Computed values

interstitial H near the interface of monoclinic HfO2(001) on amorphous SiO2 (0.9 Å into the amorphous SiO2 from interface 1, bonded to 1 O at charge +1, bonded to 1 Si at charge -1) was studied in HISS (remark: one site in one model; shallow levels aren't counted), where its lowest-formation-energy charge state at the VBM of monoclinic HfO2 equals 1 e and its stable charge with the Fermi level at the CBM of monoclinic HfO2 equals -1 e.